Simulation summary

We ran DFT-LDA on rhombohedral LaFeO3 in R-3c (+1% uniaxial strain along [11-20]) (remark: doubtful: the cells may differ in a second way, such as a distortion that only some of them made, so their differences needn't come from the stated change) and found that its theoretical band gap is 0.00 eV. When BaZnCd6 in P4/mmm (+2% biaxial (110) strain at constant perpendicular cell length) is calculated with HSE, the theoretical band gap is 0.00 eV. We ran HSE on cubic perovskite sodium tantalate and found that its theoretical band gap is 3.69 eV. Measurements on NaTaO3 (orthorhombic, Pnma) find a band gap of 4.1 eV (direct). We ran HSE12 on VGa2 in P6222 and found that its theoretical band gap is 0.00 eV. When V2NbB4 in Immm (using the Zr2NbB4 cell parameters) is calculated with rev-vdW-DF2, the theoretical band gap is 0.00 eV. We ran WC on TiV5 in Cmmm and found that its theoretical band gap is 0.00 eV. When ordered CrCo4In2.5Ga0.5 in I4/mmm is calculated with GGA-PBEsol, the theoretical band gap is 0.00 eV. When cubic potassium niobate (under 8 GPa) is calculated with DD-r2SCANH, the theoretical band gap is 3.43 eV.